crystal  symmetry  experimental value  theory  result
hexagonal diiron trioxide  P-6m2, no. 187  Fe2O3 (α, corundum, R-3c): ordered moment 5 μB (for Fe); Fe2O3 (γ (spinel), Fd-3m): saturation magnetisation 0.52 T  r2SCAN+U  maximum magnetic moment on an individual atom 3.63 Bohr magnetons; saturation magnetisation μ_0M_s 0.00 T; energy advantage of parallel spin alignment over the best alternative arrangement -354 meV per magnetic atom
monoclinic boron trisulfide  Cm, no. 8  B2S3 (phase not stated): band gap 3.7 eV  hybrid DFT (HSE06)  computed energy gap 3.45 eV
cubic AuNi3H  Pm-3m, no. 221  -  DFT (r2SCAN)  density ρ 12.22 g/cm3; E_compound − E_competing phases 74 meV per atom; atomization energy per atom 3.88 eV/atom; DOS at the Fermi level 0.86 per eV per atom
tetragonal MnMgGe  P4/nmm, no. 129  -  DFT (r2SCAN)  compression modulus 67 GPa
TiCu3Si3  Cmcm  -  PET-MAD, harmonic, on a structure that the potential relaxed and DFT didn't  wavenumber of the lowest-lying q = 0 optical phonon computed with an ML potential (negative for an unstable mode) 6 cm-1; highest zone-centre mode wavenumber from an ML force field neglecting LO/TO splitting 360 cm-1; phonon ω_min over cell-doubling q (ML potential, < 0 if imaginary) -40 cm-1; wavenumber of the largest imaginary mode from a machine-learned force field (written as negative, 0 if absent) -40 cm-1; upper limit of the phonon spectrum predicted by an ML potential 375 cm-1
orthorhombic SnLa2O4  P2_12_12_1, no. 19  -  r2SCAN+rVV10  density ρ 6.16 g/cm3; E_compound − E_competing phases 115 meV per atom; atomization energy per atom 6.35 eV/atom
trigonal Ga2B3  P-3m1, no. 164  -  DFT (r2SCAN)  density ρ 4.66 g/cm3; E_compound − E_competing phases 332 meV per atom; atomization energy per atom 4.52 eV/atom; DOS at the Fermi level 0.16 per eV per atom
andalusite-type Al2GeO5  -  -  r2SCAN+rVV10  density ρ 3.82 g/cm3; E_compound − E_competing phases 38 meV per atom; atomization energy per atom 6.01 eV/atom
monoclinic HfCa3O5  C2/m, no. 12  -  DFT (r2SCAN)  volume 14.4 Å³ per atom
PbIn4Te3  I4/mcm  -  r2SCAN+rVV10  compression modulus 33 GPa
Mo2Te3  C2/c  -  r2SCAN+rVV10  density ρ 6.82 g/cm3; E_compound − E_competing phases 55 meV per atom; atomization energy per atom 4.14 eV/atom; DOS at the Fermi level 0.30 per eV per atom
tetragonal MnCs3I5  I4/mcm, no. 140  -  r2SCAN+U+rVV10  shear modulus of elasticity 7 GPa; elastic modulus 17 GPa